Computed values

At the ωB97X-D3(BJ) level, gaseous AlCl2(NH3) (name: amminedichloroaluminium) shows a zero-point energy of 1.149 eV, a lowest harmonic wavenumber of 96 cm-1 and a highest harmonic wavenumber of 3607 cm-1. According to PBEsol ΔSCF on HSE06 geometries, an N atom (bonded to 1 H at 1.02 Å and 3 Si at 1.82 to 1.88 Å; 5.2 Å into the amorphous Si3N4 from the interface) in a stack of Si3N4 on Si(111) (remark: atoms' shifts narrowly missed their lab check; one small model of the interface) has a core-level N 1s binding-energy shift (relative to the mean line inside the amorphous Si3N4) of 1.91 eV, an initial-state part of the N 1s shift (relative to the mean line inside the amorphous Si3N4) of 1.81 eV and a final-state (screening) part of the N 1s shift (relative to the mean line inside the amorphous Si3N4) of 0.10 eV. At the rev-vdW-DF2 on r2SCAN+rVV10 geometries level, one H2O molecule in reduced-density amorphous SiO2 (remark: not checked against measurements; the glass is a bond-switching model) shows a solution energy at the lowest site (from the free gas, negative if bound, median over 5 cells) of -0.46 eV. According to HSE06-D3(BJ)//r2SCAN+rVV10, the reaction MoCl5 → MoCl4* + Cl* at a full inhibitor layer of butylphosphonic acid (bound by BuPO3H2 + OH* → PC4H10O3* + H2O; 5.4 per nm²) on amorphous Al2O3 with 7.2 OH per nm² (1.11 nm² cell) (remark: not checked against measurements; from a constrained structure, not a true saddle; one patch of a glass that a learned potential made; the reference layer relaxed to a lower form; the slab has a lower form) has a transition-state energy (relative to the separated reactants) of 9.24 eV, an activation barrier (from the adsorbed state) of 9.85 eV and a shift of the transition-state energy by the inhibitor (inhibited less uninhibited surface, each at its best site) of 11.20 eV. According to PBE0-D4//rev-vdW-DF2, solid Sn(C6H6NSe)(Me)2Cl (C6H6NSe has SMILES Cc1cccnc1[Se-]) (4 formula units per primitive cell of the P21/c molecular crystal) (remark: the same calculation in rev-vdW-DF2 missed its lab check on differences between like compounds) has a static sublimation energy (no vibrations) of 110.0 kJ/mol, a sublimation enthalpy at 298 K (estimated as the static energy minus 2RT) of 105.0 kJ/mol and a D4 dispersion part of the static sublimation energy of 104.6 kJ/mol. At the ωB97M(2) with measured sublimation enthalpies and rev-vdW-DF2's formation energy of the solid level, the reaction 1/2 [NiCl2]2(g) + 3/2 SiH4(g) → NiSi(s) + 1/2 SiCl4(g) + 3 H2(g) (remark: the same calculation in ωB97M-V missed its lab check) shows a reaction enthalpy at 298 K of -3.14 eV. According to r2SCAN+rVV10, MoCl5 adsorbed on a full inhibitor layer of trimethylamine (bound by NMe3 → C3H8N* + ½ H2; 3.4 per nm²), less one molecule per cell, on pristine W(110) (1.48 nm² surface unit cell) (remark: not checked against measurements) has a molecular adsorption energy (negative if bound) of -4.70 eV. According to RPBE//rev-vdW-DF2, the reaction SiH2OH* → SiH2* + OH* on Si-terminated hexagonal MoSi2(10-11) (remark: the surface itself rearranges) has an activation barrier from the adsorbed reactant of 0.03 eV. At the HISS level, a complex of added H and an O dangling bond (two Al nearest neighbors) in the vicinity of the a-Al2O3/single-layer MoS2 interface (d_int = 0.9 Å (in a-Al2O3, from interface #2)) (remark: one site in one model; shallow levels aren't counted; a lower structure may be missing) shows a stable charge across the gap of monolayer MoS2 of 0.00 e. At the r2SCAN meta-GGA level, Fd-3m Ge_(1−x)Al_x with x = 0.781% (3.4×10²⁰ substitutional Al atoms per cm³) (periodic neutral impurities, r2SCAN lattice of the undoped host, spin-orbit coupling neglected, conduction band minimum taken at the L point) (remark: not checked against measurements) shows a number of free holes per dopant of 1. At the r2SCAN on HSE06 geometries level, Cr replacing In in cubic indium sesquioxide (charge +1, spin 1, on the In site with 6 O at a mean 2.19 Å, about C2 symmetry, nucleus: Cr with 6 O at 1.90 to 2.12 Å, part of the defect and with the most spin) (remark: not checked against measurements) shows a quadrupole coupling eQVzz/h of ⁵³Cr of 22.2 MHz. According to r2SCAN meta-GGA, the 13 O atoms (those within 4 Å of the defect) at an O vacancy (charge +2; the missing O was bonded to 1 In, 1 Ga and 2 Zn; nearest metals Ga at 2.4 Å, In at 2.5 Å, Zn at 2.5 Å, Zn at 2.8 Å and Ga at 3.2 Å) in low-density amorphous structure of InGaZnO4 at 5.53 grams per cubic centimetre (remark: not checked against measurements; a learned potential made the glass; without the cell's charged background, about 0.2 eV higher per unit of positive charge) has a mean initial-state O 1s binding-energy shift (relative to the same atoms without the defect) of 0.36 eV. According to r2SCAN ΔSCF on r2SCAN+rVV10 geometries, a surface Rh atom (bonded to 9 Rh, and to Mo of the adsorbate; 0.1 Å above the adsorbate-free surface's top heavy atom) beside intact adsorbed MoF6 on bare Rh(111) (coverage 1.01 per nm²) (remark: its lab check passed, but had no case like this) has a core-level Rh 3d5/2 binding energy (from the Fermi level, calibrated to one measured line) of 307.42 eV, a core-level Rh 3d5/2 binding-energy shift (relative to the substrate's own line) of 0.20 eV, an initial-state part of the Rh 3d5/2 shift (relative to the substrate's own line) of -0.26 eV and a final-state (screening) part of the Rh 3d5/2 shift (relative to the substrate's own line) of 0.46 eV. According to RPBE//rev-vdW-DF2, the reaction Ru(Me-amd)2(CO)2(g) + SiH4(g) → RuSi(s) + 2 CH3NCCH2(g) + 2 HCN(g) + 2 CO(g) + 5 H2(g) (Me-amd: N,N'-dimethylacetamidinate) (remark: this method missed its lab check, putting depositions too far uphill) has an electronic reaction energy of 6.13 eV, a reaction free energy with each gas at 1 bar (200 °C) of -1.04 eV, a reaction free energy with each gas at 1 bar (300 °C) of -2.29 eV and a reaction free energy with each gas at 1 bar (400 °C) of -3.55 eV. At the PBEsol ΔSCF on r2SCAN+rVV10 geometries level, a surface Al atom (bonded to 6 Ru and 4 Al, and to Cl of the adsorbate; level with the adsorbate-free surface's top heavy atom) beside reacted SiH3Cl (split into SiH (on Ru), 2 × H (on Ru) and Cl (on Al and Ru)) on clean (110) surface of RuAl (coverage 1.00 × 10¹⁴ cm⁻²) (remark: its lab check passed, but had no case like this; other products may be lower) shows a core-level Al 2p3/2 binding-energy shift (relative to the substrate's own line) of 0.97 eV. According to HSE06 ΔSCF on r2SCAN geometries, a Zn atom (neighbours O at 1.93, 1.97 and 2.00 Å; H at 1.67 Å; nearest metal Zn at 2.80 Å; 1.67 Å from the defect) at interstitial H (charge -1; as H on metal; nearest metals Zn at 1.7 Å, In at 1.9 Å, Zn at 2.8 Å, Zn at 2.9 Å and Zn at 3.2 Å) in a-In–Ga–Zn–O with cation ratio In:Ga:Zn = 1:3:6 (remark: not checked against measurements; a learned potential made the glass; usually not the lowest form at this charge; without the cell's charged background, about 0.2 eV higher per unit of positive charge) has a core-level Zn 2p binding-energy shift (relative to its element's mean in the defect-free film) of 0.16 eV.